DFT results

[r²SCAN] tetragonal Al2GaZr in I4/mmm: mass per unit volume = 5.11 g cm⁻³, energy relative to the most stable decomposition products = 17 meV atom⁻¹, E_coh = 4.45 eV per atom, electronic density of states at the Fermi level N(EF) = 0.29 per eV per atom
[r²SCAN] orthorhombic MgC7 in Cmmm: mass per unit volume = 2.52 g cm⁻³, energy relative to the most stable decomposition products = 216 meV atom⁻¹, E_coh = 6.66 eV per atom, electronic density of states at the Fermi level N(EF) = 0.18 per eV per atom
[r²SCAN] tetragonal PdNi3La2Sb4 in P-4m2: mass per unit volume = 8.33 g cm⁻³, energy relative to the most stable decomposition products = 11 meV atom⁻¹, E_coh = 4.41 eV per atom, electronic density of states at the Fermi level N(EF) = 0.39 per eV per atom
[PBEsol] monoclinic CdHg4Te5 in P2_1: mass per unit volume = 6.70 g cm⁻³, energy relative to the most stable decomposition products = 37 meV atom⁻¹
[r²SCAN] tetragonal Zr11Cu10Ba12O39 in P-42m: mass per unit volume = 5.95 g cm⁻³, energy relative to the most stable decomposition products = 35 meV atom⁻¹, E_coh = 6.19 eV per atom, electronic density of states at the Fermi level N(EF) = 0.04 per eV per atom
[r2SCAN+rVV10] triclinic VHgO3 in P-1: mass per unit volume = 7.09 g cm⁻³, energy relative to the most stable decomposition products = -22 meV atom⁻¹, E_coh = 4.76 eV per atom
[r²SCAN] monoclinic La3Sb2Se3 in P2_1/m: mass per unit volume = 6.03 g cm⁻³, energy relative to the most stable decomposition products = 78 meV atom⁻¹, E_coh = 4.90 eV per atom, electronic density of states at the Fermi level N(EF) = 0.22 per eV per atom
[r²SCAN] KCa2Ni2Ru4P6 in I4/mmm: mass per unit volume = 5.44 g cm⁻³, energy relative to the most stable decomposition products = -3 meV atom⁻¹, E_coh = 4.89 eV per atom, electronic density of states at the Fermi level N(EF) = 0.38 per eV per atom
[r²SCAN] tetragonal Ti35CuN36 in P4/mmm: mass per unit volume = 5.46 g cm⁻³, energy relative to the most stable decomposition products = 20 meV atom⁻¹, E_coh = 6.60 eV per atom, electronic density of states at the Fermi level N(EF) = 0.39 per eV per atom
[PBEsol] filled skutterudite Fe4ThP12: mass per unit volume = 5.96 g cm⁻³
[r²SCAN] triclinic GaZn3AgS5 in P1: mass per unit volume = 4.36 g cm⁻³, energy relative to the most stable decomposition products = 13 meV atom⁻¹, E_coh = 3.32 eV per atom
[r²SCAN] ThTaN3 in R3c: mass per unit volume = 11.39 g cm⁻³, energy relative to the most stable decomposition products = 12 meV atom⁻¹, E_coh = 7.35 eV per atom
[r²SCAN] orthorhombic RhLiSiO4 in Pnma: mass per unit volume = 4.89 g cm⁻³, energy relative to the most stable decomposition products = 64 meV atom⁻¹, E_coh = 5.37 eV per atom
[r2SCAN+U] trigonal W3Ni2CaBa6O18 in P-3m1: mass per unit volume = 7.33 g cm⁻³, energy relative to the most stable decomposition products = 6 meV atom⁻¹
[r²SCAN] tetragonal Sn3Al3Pd8Hf6 in P-4m2: mass per unit volume = 10.34 g cm⁻³, energy relative to the most stable decomposition products = 35 meV atom⁻¹, E_coh = 5.34 eV per atom, electronic density of states at the Fermi level N(EF) = 0.38 per eV per atom
[r²SCAN] monoclinic Ta2ScS4 in P2_1/m: mass per unit volume = 6.26 g cm⁻³, energy relative to the most stable decomposition products = 105 meV atom⁻¹, E_coh = 6.01 eV per atom, electronic density of states at the Fermi level N(EF) = 0.19 per eV per atom
[r2SCAN+rVV10] monoclinic Cr3Ga4Zn2Te12 in C2/m: mass per unit volume = 5.69 g cm⁻³, energy relative to the most stable decomposition products = 6 meV atom⁻¹, E_coh = 3.15 eV per atom, electronic density of states at the Fermi level N(EF) = 0.23 per eV per atom
[r2SCAN+rVV10] rhombohedral Nb2Zr4Sc4KC9F2 in R-3m: mass per unit volume = 5.37 g cm⁻³, energy relative to the most stable decomposition products = 34 meV atom⁻¹, E_coh = 7.00 eV per atom, electronic density of states at the Fermi level N(EF) = 0.12 per eV per atom
[r²SCAN] tetragonal HgPd3 in I4/mmm: mass per unit volume = 13.39 g cm⁻³, energy relative to the most stable decomposition products = -17 meV atom⁻¹, E_coh = 3.36 eV per atom, electronic density of states at the Fermi level N(EF) = 0.56 per eV per atom
[LAK] monoclinic Al2Zn11Mg10Si21P44 in C2: mass per unit volume = 2.76 g cm⁻³, energy relative to the most stable decomposition products = 23 meV atom⁻¹
[r²SCAN] tetragonal SnGe2Si in I-42d: mass per unit volume = 4.92 g cm⁻³, E_coh = 3.88 eV per atom
[r²SCAN] 6H-SiC in P63mc: mass per unit volume = 3.22 g cm⁻³, energy relative to the most stable decomposition products = -54 meV atom⁻¹, E_coh = 6.44 eV per atom; vs observed: density = 3.21 g/cm³ (6H, calculated from cell, X-ray), cohesive energy = 6.34 eV per atom (6H)
[r2SCAN+rVV10] tetragonal In4Li3KTe8 in P-4: mass per unit volume = 4.48 g cm⁻³, energy relative to the most stable decomposition products = 74 meV atom⁻¹, E_coh = 2.97 eV per atom
[r²SCAN] YNbC2 in Pnma: mass per unit volume = 6.12 g cm⁻³, energy relative to the most stable decomposition products = 47 meV atom⁻¹, E_coh = 6.97 eV per atom, electronic density of states at the Fermi level N(EF) = 0.26 per eV per atom
[r²SCAN] tetragonal WSc4Sr2Ba3O13 in P4/mmm: mass per unit volume = 5.78 g cm⁻³, E_coh = 6.33 eV per atom, electronic density of states at the Fermi level N(EF) = 0.049 per eV per atom
[r2SCAN+U] orthorhombic NaCuO2 (sodium cuprate(III)) in Cmcm: mass per unit volume = 3.82 g cm⁻³
[r²SCAN] LiNi15Th16N32 in I4/m: mass per unit volume = 10.24 g cm⁻³, energy relative to the most stable decomposition products = 30 meV atom⁻¹, E_coh = 6.07 eV per atom, electronic density of states at the Fermi level N(EF) = 0.34 per eV per atom
[r²SCAN] triclinic Rb2TiO3 (rubidium metatitanate) in P-1: mass per unit volume = 3.66 g cm⁻³, energy relative to the most stable decomposition products = 52 meV atom⁻¹, E_coh = 5.02 eV per atom
[r²SCAN] tetragonal CdSb2O4 in P4_2/mbc: mass per unit volume = 5.58 g cm⁻³, energy relative to the most stable decomposition products = 9 meV atom⁻¹, E_coh = 3.88 eV per atom
[r²SCAN] orthorhombic PdZrAs in Pmmn: mass per unit volume = 8.75 g cm⁻³, energy relative to the most stable decomposition products = 36 meV atom⁻¹, E_coh = 5.21 eV per atom, electronic density of states at the Fermi level N(EF) = 0.38 per eV per atom
[r²SCAN] cubic Zr3CaN3H in Pm-3m: mass per unit volume = 5.91 g cm⁻³, energy relative to the most stable decomposition products = 300 meV atom⁻¹, E_coh = 5.77 eV per atom, electronic density of states at the Fermi level N(EF) = 0.40 per eV per atom
[r²SCAN] monoclinic BaTi5O11 (barium pentatitanate) in P2_1/c: mass per unit volume = 4.55 g cm⁻³, energy relative to the most stable decomposition products = 1 meV atom⁻¹, E_coh = 6.71 eV per atom; vs observed: density = 4.58 g/cm³ (monoclinic, X-ray density, X-ray diffraction)